compound  symmetry  case  method  remark  defect formation energy [eV]
La3SeS2  P-3m1  neutral La vacancy (next to 6 S), 24-atom cell, from the pure elements  TM  doubtful: it includes the strain energy of another functional's geometry  2.75